| Crystal | Symmetry | System | Theory | Formation energy calculated with the BEEF-vdW functional [eV atom⁻¹] | Formation energy uncertainty from the BEEF-vdW ensemble [eV atom⁻¹] | Spread of ΔE = E − E(competing-phase mixture) [meV per atom] | Fraction of the ensemble in which it is lower in energy than the mixture of competing phases [%] |
|---|---|---|---|---|---|---|---|
| ZrVN | P4/nmm | compare: mixture | BEEF-vdW | -1.150 | 0.158 | 17 | 98 |
| VCoSb | F-43m | compare: mixture | BEEF-vdW | -0.106 | 0.151 | 42 | 5 |